Simulation summary

formula & space group & system & theory & remark & result \\
\hline
wurtzite AlN & P63mc & nearest-neighbor Be_Al–V_N pair, charge -1, spin 1/2, about Cs symmetry, nucleus: N with 4 Al at 1.88 to 1.90 Å, 1.9 Å from the atom with the most spin & HSE06 & - & isotropic ¹⁴N hyperfine coupling a 17.6 MHz; axial ¹⁴N hyperfine coupling b (A∥ = a + 2b) 1.50 MHz; quadrupole coupling eQVzz/h of ¹⁴N 0.13 MHz; field-gradient asymmetry η 0.13; net spin on the atom (in its Voronoi cell) 0.035 electrons; net s spin on the atom (in its PAW sphere) 0.006 electrons \\
zinc-blende BN & - & nearest-neighbor Be_B–Mg_B pair, charge -1, spin 1/2, about Cs symmetry, nucleus: N with 3 B at 1.53 to 1.54 Å and 1 Be at 1.67 Å, 2.42 Å from the atom with the most spin & PBEsol on HSE06 geometries & - & isotropic ¹⁴N hyperfine coupling a 8.78 MHz; axial ¹⁴N hyperfine coupling b (A∥ = a + 2b) 7.27 MHz; quadrupole coupling eQVzz/h of ¹⁴N -0.90 MHz; net spin on the atom (in its Voronoi cell) 0.123 electrons \\
wurtzite GaN & P63mc & nearest-neighbor Sc_Ga–Zn_Ga pair, charge 0, spin 1/2, about Cs symmetry, nucleus: N with 3 Ga at 1.95 Å and 1 Zn at 2.22 Å, with the most spin & r2SCAN on HSE06 geometries & in a test radical the isotropic part was over 25% off the all-electron value & isotropic ¹⁴N hyperfine coupling a 27.5 MHz; axial ¹⁴N hyperfine coupling b (A∥ = a + 2b) 19.1 MHz \\